Computed values

gas-phase dissociation SiCl2(NCMe) → SiCl(NCMe) + Cl, NCMe: acetonitrile; r2SCAN-D4//ωB97X-D3(BJ) (remark: not checked against measurements); bond dissociation energy (BDE) at 0 K: 3.85 eV
gas-phase dissociation NEt3 → CH3CHN(CH2CH3)2 + H, parent molecule: triethylamine; CCSD(T)//ωB97X-D3(BJ) (remark: not checked against measurements); bond dissociation energy (BDE) at 0 K: 3.83 eV